First-principles data

Calculations on the reaction MoCl5 → MoCl4* + Cl* at a full inhibitor layer of butanethiol (bound by BuSH → C4H9S* + ½ H2; 7.0 per nm²), less one molecule per cell, on bare Rh(111) surface (0.99 nm² surface unit cell, gas-phase pressure of 10 Pa) with transition-state theory on r2SCAN+rVV10 (remark: not checked against measurements; an inhibitor lifts off the surface, over an unknown barrier; each molecule is taken to wait as the bound ion; from a constrained structure, not a true saddle; includes a rearrangement of the surface; r2SCAN+rVV10's magnetism here may be an artefact; the inhibitors move aside, over an unknown barrier; the reference layer relaxed to a lower form; the top may be a constrained point on the way into the layer; with estimated vibrations) yield a log10 of the reverse rate constant in s⁻¹ (400 °C) of -8.5 and a log10 of the reaction probability per collision (400 °C) of -18.6.
With transition-state theory on HSE06-D3(BJ)//r2SCAN+rVV10, we obtain for the reaction [C4H9S]* + HfCl4 → Cl* + [C4H9S]HfCl3 at a full inhibitor layer of butanethiol (bound by BuSH + OH* → C4H9S* + H2O; 5.8 per nm²), less one molecule per cell, on hydroxylated hexagonal La2O3(0001), with 10.0 OH per nm² (1.20 nm² cell, gas at 10 Pa) (remark: not checked against measurements; from a constrained structure, not a true saddle; other bonds change too; the slab has a lower form; the surface has many forms, and lower ones may exist; the true top may be higher; with estimated vibrations) a log10 of the rate constant of the reaction from the adsorbed state in s⁻¹ (250 °C) of 3.3.
With r2SCAN+rVV10, we obtain for the reaction O-H* + Ru(dmbd)(CO)3 → O-Ru(CO)3(dmbd·H)* (Ru(dmbd)(CO)3 = tricarbonyl(2,3-dimethylbutadiene)ruthenium) on OH-terminated monoclinic HfO2(-111) (2.3 terminal and 2.3 bridging OH nm⁻²) (A = 1.31 nm² per cell) a Bader charge of the reacting O atom at the transition state of -1.29 e, a Bader charge of the reacting H atom at the transition state of 0.09 e, a Bader charge of the reacting Ru atom at the transition state of 0.98 e and a Bader charge of the reacting C atom at the transition state of -0.11 e.
Calculations on H2 adsorbed on Cu2O(100) with 5.6 bridging OH per nm² (a model of copper's native oxide), carrying the product of O-H* + CoCp2 → O-Co(C5H5)* + CpH (A = 1.43 nm² per cell) with r2SCAN+rVV10 (remark: a bond of the adsorbed molecule is much longer than in the gas; the precursor's own reaction is doubtful) yield a shortest distance from the molecule's H to the surface's Co of 1.55 Å, an elongation of the molecule's most stretched H-H bond on adsorption of 22 % and a net Bader charge of the adsorbed molecule of -0.08 e.
With transition-state theory on optB88-vdW//r2SCAN+rVV10, we obtain for the reaction Mo(cht)(CO)3 → Mo(cht)(CO)2* + CO* (Mo(cht)(CO)3 = tricarbonyl(cycloheptatriene)molybdenum) at a full inhibitor layer of ethanol (bound by EtOH → C2H5O* + ½ H2; 6.7 per nm²) on bare W(110) surface (1.48 nm² surface unit cell, gas-phase pressure of 10 Pa) (remark: not checked against measurements; a higher saddle may lie on the way; from a constrained structure, not a true saddle; other bonds change too; the inhibitors move aside, over an unknown barrier; the top is only an upper limit; the top may be a constrained point on the way into the layer; with estimated vibrations) a log10 of the rate constant of the reaction from the adsorbed state in s⁻¹ (250 °C) of -19.2.
With HSE06-D3(BJ)//r2SCAN+rVV10, we obtain for the reaction O-H* + Co(iPr-amd)2 → O-Co(iPr-amd)* + HiPr-amd (Co(iPr-amd)2 = bis(N,N'-diisopropylacetamidinato)cobalt) on amorphous SiO2 with 4.1 OH/nm² (A = 1.45 nm² per cell) (remark: not checked against measurements; one patch of a glass that a learned potential made; the slab has a lower form) a reaction energy (from the separated reactants to the separated products, with the surface annealed) of -0.53 eV.
Calculations on the reaction Ru(EtCp)2 → C14H17Ru* + H* (by C-H scission; Ru(EtCp)2 = bis(ethylcyclopentadienyl)ruthenium) at a full inhibitor layer of butylphosphonic acid (bound by BuPO3H2 + OH* → PC4H10O3* + H2O; 3.8 per nm²), less one molecule per cell, on disordered RuO2 layer on Ru(0001), with 3.8 OH per nm² (a model of ruthenium's native oxide) (1.57 nm² cell) with r2SCAN+rVV10 (remark: not checked against measurements; its electronic state is in doubt; one patch of a glass that a learned potential made; the reference layer relaxed to a lower form) yield a reaction energy (from the separated reactants to the adsorbed products) of 0.69 eV.
With transition-state theory on r2SCAN+rVV10, we obtain for MoCl5 adsorbed on a full inhibitor layer of butylphosphonic acid (bound by BuPO3H2 → PC4H10O3* + ½ H2; 5.4 per nm²) on bare Co(0001) surface (A = 1.47 nm² per cell) (remark: not checked against measurements; the adsorbed precursor is ionized, so this holds only at about one per cell; with estimated vibrations) a Arrhenius activation energy of molecular desorption (400 °C) of 0.84 eV, a log10 of the prefactor of molecular desorption in s⁻¹ (400 °C) of 16.8, a log10 of the rate constant of molecular desorption in s⁻¹ (250 °C) of 8.7, a log10 of the rate constant of molecular desorption in s⁻¹ (400 °C) of 10.6 and a log10 of the rate constant of molecular desorption in s⁻¹ (550 °C) of 11.7.